Simulation summary

Compound; Space group; System; Method; Remark; Result
ferroelectric orthorhombic hafnium oxide; -; Y replacing Hf next to Mg replacing Hf (Y_Hf–Mg_Hf); DFT-HSE06; -; "total magnetization for charge state q = 0 1 μB; total magnetization for charge state q = -1 0 μB; total magnetization for charge state q = -3 0 μB"
α-quartz silica; -; Ge replacing Si (Ge_Si); DFT-HSE06; -; "total magnetization for charge state q = 0 0 μB; total magnetization for charge state q = -1 1 μB"
alpha-alumina; R-3c, #167; Ca replacing Al next to Ca replacing Al (Ca_Al–Ca_Al); DFT-HSE06; the host may rearrange around Ca_Al–Ca_Al(+1); total magnetization for charge state q = +1 1 μB
β-gallium oxide; -; Cl replacing O next to Cl replacing O (Cl_O–Cl_O); DFT-HSE06; -; total magnetization for charge state q = +2 0 μB
m-zirconia; -; Si replacing Zr next to Sc replacing Zr (Si_Zr–Sc_Zr); DFT-HSE06; -; "total magnetization for charge state q = 0 1 μB; total magnetization for charge state q = -1 0 μB"
diamond cubic Si; Fd-3m; As on Si's site next to Pt on Si's site; DFT-HSE06; -; "total magnetization for charge state q = +1 0 μB; total magnetization for charge state q = 0 1 μB"
ordered Hf0.5Zr0.5O2; Pc, #7; missing Zr atom next to Si replacing Hf (V_Zr–Si_Hf), ordered alloy; DFT-HSE06; "Si_Hf–v_Zr(-4) may not be converged; Si_Hf–v_Zr can rearrange into a lower defect"; total magnetization for charge state q = -4 0 μB
GaN (gallium nitride); -; interstitial F atom next to P replacing N (F_i–P_N); DFT-HSE06; -; "total magnetization for charge state q = +3 0 μB; total magnetization for charge state q = +1 0 μB; total magnetization for charge state q = -1 0 μB"